{"compound": "cubic perovskite barium zirconate", "system": "Cr dopant on a Zr site, substituted fraction x = 1/8", "method": "PBEsol", "ΔE_sub [eV]": 5.39}
{"compound": "Li3SbNi2O6", "space_group": "C2/m", "system": "(010) slab, film 8.9 angstroms in thickness", "method": "PBEsol+DMFT", "calculated bandgap [eV]": 4.31}